First-principles data

HSE06 run on Ag2TiO3 (space group C2/c), (110) surface, ending in half a plane of Ag over O, from the bulk band edges finished: electron affinity χ = 3.54 eV
HSE06 run on Bi3SbSe3 (001) (space group P21/m, No. 11), terminated by BiSe2 over 2 Bi, from the bulk band edges finished: electron affinity χ = 4.45 eV
r²SCAN+rVV10 run on BaGeS3 (space group P21/c), (100) surface, ending in S over Ba, from the bulk band edges finished: electron affinity χ = 2.92 eV
r²SCAN+rVV10 run on ordered Mg0.5Hg0.5Se (01-18) (space group R3m, No. 160), terminated by HgSe (out of MgHgSe2) over MgHgSe2, from the bulk band edges finished: electron affinity χ = 5.36 eV
r²SCAN run on Na3ScF6 (001) (space group P21/c, No. 14), terminated by NaF over F, from the bulk band edges finished: electron affinity χ = 0.21 eV
r²SCAN+rVV10 run on DyAl3Cl12 (space group P3112), (10-10) surface, ending in 2 Cl over 2 Al, 4 Cl, 2 Cl, Dy (out of DyCl2) and 4 Cl, from the bulk band edges (remark: 4f levels left out) finished: electron affinity χ = 4.15 eV
r²SCAN+rVV10 run on BS2 (space group P21/c), (10-1) surface, ending in S (out of BS) over 2 S, B (out of BS), S, B, B, S and BS, from the bulk band edges finished: electron affinity χ = 3.41 eV
r²SCAN run on LuCu2O4 (space group I41/a), (110) surface, ending in O over 2 Cu, from the bulk band edges finished: electron affinity χ = 5.44 eV
r²SCAN run on NaHgPO4 (100) (space group Cmcm, No. 63), terminated by O over NaHgPO2, from the bulk band edges finished: electron affinity χ = 4.84 eV
r²SCAN+rVV10 run on C6H12Ga4O18P6 (space group P-1), (10-1) surface, ending in half a plane of O over half a plane of H, half a plane of H, half a plane of O and CO, from the bulk band edges finished: electron affinity χ = 3.46 eV
HSE06 run on Zn3BeSe4 (space group I-42m), (110) surface, ending in Se over 2 Zn, from the bulk band edges finished: electron affinity χ = 3.30 eV
r²SCAN+rVV10 run on ordered Ga0.75Al0.25Sb (110) (space group P-43m, No. 215), terminated by Ga2Sb2 over GaAlSb2, from the bulk band edges finished: electron affinity χ = 4.05 eV
r²SCAN run on Ba2RuH6 (111) (space group Fm-3m, No. 225), terminated by Ba over 3 H, from the bulk band edges finished: electron affinity χ = 0.75 eV
HSE06 run on PdSi3P4 (110) (space group I-42m, No. 121), terminated by Si2P2 over PdSiP2, from the bulk band edges finished: electron affinity χ = 4.32 eV
r²SCAN run on BaMg2Ti2O7 (010) (space group Imm2, No. 44), terminated by a half-occupied layer of BaO over TiO2, from the bulk band edges finished: electron affinity χ = 1.90 eV
HSE06 run on Ba2BiAlS5 (space group Pnma), (011) surface, ending in BaS over BiS2, from the bulk band edges finished: electron affinity χ = 2.08 eV
HSE06 run on Ba2LaAlSe5 (010) (space group Cmc21, No. 36), terminated by LaSe over Se, from the bulk band edges finished: electron affinity χ = 3.08 eV
r²SCAN run on β-Ge3N4 (0001), terminated by Ge3N4 over Ge3N4, from the bulk band edges finished: electron affinity χ = 3.60 eV
r²SCAN run on PdU2S4 (111) (space group Fdd2, No. 43), terminated by a half-occupied layer of U over PdS, from the bulk band edges finished: electron affinity χ = 3.57 eV
HSE06 run on La3AgSiS7 (11-20) (space group P63, No. 173), terminated by La over S, La and 2 S, from the bulk band edges finished: electron affinity χ = 1.98 eV
HSE06 run on ZnAl2Se4 (110) (space group I-4, No. 82), terminated by a half-occupied layer of AlSe2 over ZnAlSe2, from the bulk band edges finished: electron affinity χ = 3.91 eV
HSE06 run on Ag2SiTe3 (100) (space group P21/c, No. 14), terminated by AgTe over Ag, from the bulk band edges finished: electron affinity χ = 4.14 eV
HSE06 run on Fe(BF4)F (100) (space group C2/c, No. 15), terminated by F over F and FeBF, from the bulk band edges finished: electron affinity χ = 2.39 eV
r²SCAN+U run on hexagonal SrNiO3 (10-10) (space group P63/mmc, No. 194), terminated by Sr over O, from the bulk band edges finished: electron affinity χ = 2.91 eV